Q: What does CCSD(T)//ωB97X-D3(BJ) give for the gas-phase electron-impact dissociative ionization e + AsH₂Br → AsH₂⁺ + Br + 2e (remark: not checked against measurements)?
A: The minimum energy thermochemically required for the reaction at 0 K is 11.88 eV.

Task: estimate the r2SCAN+rVV10 result for a free-standing (010) film of 8 cation layers cut from polar orthorhombic (Pca21) Hf0.5Zr0.5O2 (polar axis c, Hf and Zr in alternate planes, in-plane lattice relaxed, with areas as cut, bare) (remark: not checked against measurements).
Answer: ⟨q_Bader⟩ of cations in cation layer 1 (surface layer = 1, average of both faces) 2.58 e, ⟨q_Bader⟩ of cations in cation layer 2 (surface layer = 1, average of both faces) 2.66 e, ⟨q_Bader⟩ of cations in cation layer 3 (surface layer = 1, average of both faces) 2.67 e and ⟨q_Bader⟩ of cations in cation layer 4 (surface layer = 1, average of both faces) 2.67 e

Q: What does r2SCAN+rVV10 give for a 3-atom Ir cluster on TiN(111) terminated by a complete O layer at the positions of the next N layer (lowest form found, unreacted with the surface) (remark: this method missed its lab check; rests on an intact structure that is metastable against reacting with the surface; an idealized termination)?
A: The Eb/n relative to isolated adatoms (positive = attractive) is 2.14 eV, the energy required to detach a single atom from the cluster onto the bare surface as an isolated adatom is 3.45 eV, the E_f/atom, referenced to the bulk metal is 3.80 eV and the Eb = (E_slab + n E_atom − E_cluster/slab)/n is 3.77 eV.

Q: What does PBEsol give for Mg-doped m-Hf₀.₅Zr₀.₅O₂ (P21/c), 3.12 cat% Mg, with 1.56% compensating O vacancies (clamped to the polar phase's (111) plane at -2% biaxial strain, in its own lowest orientation, one quasi-random Zr16Hf15MgO63 cell) (remark: not checked against measurements; the monoclinic phase is strongly distorted)?
A: The energy relative to the polar orthorhombic Pca2_1 film is 2.8 meV per formula unit.

Task: estimate the rev-vdW-DF2 result for the reaction cyclo[CH(Si)CHCHCHCH]* → (Cp)* + Si* on Si-terminated ZrSi2(021) (axes c < a < b) (remark: the saddle has no imaginary mode on a rigid slab).
Answer: TS Si···C distance (bond cleavage) 2.44 Å, net Bader charge of the adsorbate at the transition state -0.51 e and ZPE(TS) − ZPE(reactant state) -0.01 eV

Q: What does HSE06 give for the H interstitial neighboring Ti substituting for Hf in m-HfO₂ (charge 0, spin 1/2, about C1 symmetry)?
A: The summed spin population Σρ(H) is 0.01 electrons, the summed spin population Σρ(Hf) is 0.01 electrons, the summed spin population Σρ(O) is 0.07 electrons and the summed spin population Σρ(Ti) is 0.90 electrons.

Q: What does HSE06 give for Pb substituting for Si in beta-Si₃N₄ (in its lowest form at each charge) (remark: not checked against measurements)?
A: The E_f(strained) − E_f(unstrained) for q = -2 at EF = E_VBM, hydrostatic ΔV/V0 = -1.5% is 277 meV, the E_f(strained) − E_f(unstrained) for q = -2 at EF = E_VBM, hydrostatic ΔV/V0 = +1.5% is -290 meV, the strain-induced shift in formation energy under -2% in-plane biaxial strain on (001), q = -2, EF = E_VBM is 734 meV, the strain-induced shift in formation energy under +2% in-plane biaxial strain on (001), q = -2, EF = E_VBM is -850 meV, the change in defect formation energy at -1% strain under uniaxial stress along [100] for charge state -2, most favorable orientation, Fermi level at the VBM is -39 meV and the change in defect formation energy at +1% strain under uniaxial stress along [100] for charge state -2, most favorable orientation, Fermi level at the VBM is -274 meV.

Q: What does LAK + Landauer transport give for the asymmetric 39° (2 -1 2)/(3 -7 14) GB in C11b-WSi₂ (remark: the same calculation in r2SCAN missed its lab check on pure metals' clean boundaries; a lower structure may exist; sensitive to the cell, as the crystal has few channels)?
A: The areal resistance is 13.1 fΩ m², the mean reflection coefficient for electrons arriving from the (2 -1 2) grain is 64.1 %, the mean reflection coefficient for electrons arriving from the (3 -7 14) grain is 65.9 % and the Landauer conductance divided by cross-sectional area is 0.04961 ×10¹⁵ S/m².

Task: estimate the r2SCAN result for wurtzite GaN with Zn on 8.33% of the cation sites and Ti on 8.33% of the cation sites ((0001) film at -2% biaxial strain, one quasi-random Ga40Zn4Ti4N48 cell, single domain) (remark: not checked against measurements).
Answer: e33 0.53 C/m², e31 -0.59 C/m², e15 -0.33 C/m² and thin-film piezoelectric stress constant e31,f (clamped) -0.74 C/m²

Q: What does ωB97M-V//ωB97X-D3(BJ) give for the gas-phase dissociation TiCp(OH) → TiCp + OH (remark: not checked against measurements; a ground state's spin is unsure)?
A: The bond cleavage energy at 0 K is 5.51 eV.

Q: What does r2SCAN+rVV10 give for Sc-doped m-Hf₀.₇₅Zr₀.₂₅O₂ (P21/c), 6.25 cat% Sc, with 1.56% compensating O vacancies (stress-free, one quasi-random Hf23Zr7Sc2O63 cell)?
A: The average Born effective charge of Sc is 3.87 e, the average Born effective charge of Hf is 5.13 e, the average Born effective charge of Zr is 5.19 e and the average Born effective charge of O is -2.57 e.

Task: estimate the a collision-limit estimate on ωB97M-V//PBE0-D3(BJ) result for the gas-phase reaction InMe2Et → InMeEt + Me (remark: not checked against measurements).
Answer: maximum possible log10 k∞ at 200 °C, k∞ in s⁻¹ -11.9, maximum possible log10 k∞ at 300 °C, k∞ in s⁻¹ -6.7 and maximum possible log10 k∞ at 400 °C, k∞ in s⁻¹ -3.0

Task: estimate the r2SCAN+rVV10 result for InMe3 adsorbed on Si(111), with one H on each top Si atom (coverage 0.87 per nm², intact).
Answer: shortest bond from adsorbate In to surface H 2.31 Å

Task: estimate the rev-vdW-DF2//r2SCAN+rVV10 result for the removal of one surface atom as MoF4(g) on F-adsorbed Mo(100) (θ = 7.6 F/nm², initially adsorbate-free surface) (0.79 nm² cell) (remark: not checked against measurements; an upper bound; r2SCAN+rVV10's magnetism here may be an artefact).
Answer: energy cost of removal at the easiest site found, with any ligands abstracted from the surface 7.15 eV

Task: estimate the r2SCAN + T-matrix and Boltzmann transport result for Pb on Si's site in 4H-SiC (space group P63mc) (4H polytype, hexagonal (h) Si site, neutral, 1e20 defects/cm³, averaged over directions) (remark: this method missed its lab check).
Answer: phonon thermal conductivity at 200 K 181 W/(m·K), phonon thermal conductivity at 400 K 111 W/(m·K) and phonon thermal conductivity at 600 K 81.7 W/(m·K)

Q: What does rev-vdW-DF2 give for an ordered monolayer of the thiol C12H23F3S (R-SH → RS* + ½ H2, R = 12,12,12-trifluorododecyl) on bare (0001)-oriented ruthenium surface (4.54 molecules per nm², 2 per cell) (remark: this kind of calculation missed its lab check; such tilts were far too large)?
A: The average inclination of the tails to the substrate normal is 38 °.